Computed values

1. InAlO3 (R32), (10-10) plane strained biaxially by +2%, remaining dimensions unchanged: DFT (PBEsol) average nearest-neighbour interatomic distance 1.991 angstrom, shortest In–X distance (X in the first shell) 2.092 angstrom, maximum distance from In to its first-shell neighbors 2.325 angstrom
2. MgCdZn4O6 (Cm), +1.8% shear strain between [001] and [010]: DFT (PBEsol) average nearest-neighbour interatomic distance 1.981 angstrom, shortest Zn–X distance (X in the first shell) 1.937 angstrom, maximum distance from Zn to its first-shell neighbors 1.996 angstrom
3. Cd4ZnTe5 (Imm2), -4.5% biaxial strain in the (001) plane, other dimensions held: DFT (PBE) average nearest-neighbour interatomic distance 2.709 angstrom, shortest Cd–X distance (X in the first shell) 2.772 angstrom, maximum distance from Cd to its first-shell neighbors 2.788 angstrom
4. WMo3Ru12 (Pmm2), -3% axial strain along [001] at fixed cross-section: DFT (PBEsol) average nearest-neighbour interatomic distance 2.650 angstrom, shortest W–X distance (X in the first shell) 2.659 angstrom, maximum distance from W to its first-shell neighbors 2.720 angstrom
5. Cs2PbSnCl6 (P4/mmm), lattice parameters set to Cs2PbSnBr6 values: DFT (PBE) average nearest-neighbour interatomic distance 3.198 angstrom, average nearest-neighbor distance at the 2-coordinate Cl site 2.981 angstrom
6. Ti2SnO6 (C222), lattice parameters set to SnGe2O6 values: DFT (PBEsol) average nearest-neighbour interatomic distance 1.781 angstrom, average nearest-neighbor distance at the 4-coordinate Ti site 1.765 angstrom
7. GeSiN2O (Cc), +1.5% biaxial strain in the (001) plane, other dimensions held: DFT (PBEsol) average nearest-neighbour interatomic distance 1.705 angstrom, shortest O–X distance (X in the first shell) 1.635 angstrom, maximum distance from O to its first-shell neighbors 1.777 angstrom
8. AuZn2 (I4/mmm), +2.25% axial strain along [110] at fixed cross-section: DFT (PBEsol) average nearest-neighbour interatomic distance 2.701 angstrom, shortest Au–X distance (X in the first shell) 2.716 angstrom, maximum distance from Au to its first-shell neighbors 2.762 angstrom
9. cubic Laves phase LaIr2, (001) plane strained biaxially by -4.5%, remaining dimensions unchanged: DFT (PBE) average nearest-neighbour interatomic distance 2.767 angstrom, shortest Ir–X distance (X in the first shell) 2.612 angstrom, maximum distance from Ir to its first-shell neighbors 2.674 angstrom
10. tetragonal Ruddlesden-Popper Sr3Hf2O7 (I4/mmm), +2% uniaxial strain along [110], other dimensions held: DFT (PBEsol) average nearest-neighbour interatomic distance 2.186 angstrom, shortest Hf–X distance (X in the first shell) 2.054 angstrom, maximum distance from Hf to its first-shell neighbors 2.071 angstrom
11. RuNi2Si6 (P-3m1), shear strain of +1.5% between the [11-20] and [1-100] directions: DFT (PBE) average nearest-neighbour interatomic distance 2.368 angstrom, shortest Si–X distance (X in the first shell) 2.339 angstrom, maximum distance from Si to its first-shell neighbors 2.918 angstrom
12. In2GaAl2P5 (Cm), lattice parameters set to In2GaAl2As5 values: DFT (PBEsol) average nearest-neighbour interatomic distance 2.486 angstrom, average nearest-neighbor distance at the 4-coordinate P site 2.529 angstrom
13. Ru5Co (P-6m2), on the lattice of Ru5Ir: DFT (PBEsol) average nearest-neighbour interatomic distance 2.627 angstrom, average nearest-neighbor distance at the 12-coordinate Co site 2.647 angstrom
14. GaAs (Pa-3), on the lattice of InAs: DFT (PBEsol) average nearest-neighbour interatomic distance 2.491 angstrom, average nearest-neighbor distance at the 4-coordinate Ga site 2.646 angstrom
15. lanthanum stannate (Fd-3m), (001) plane strained biaxially by -4.5%, remaining dimensions unchanged: DFT (PBEsol) average nearest-neighbour interatomic distance 2.086 angstrom, shortest La–X distance (X in the first shell) 2.248 angstrom, maximum distance from La to its first-shell neighbors 2.536 angstrom
16. ZnIn2O4 (I4/mmm), on the lattice of ZnLa2O4: DFT (PBEsol) average nearest-neighbour interatomic distance 2.031 angstrom, In-site bond distance averaged over the first neighbor shell 2.095 angstrom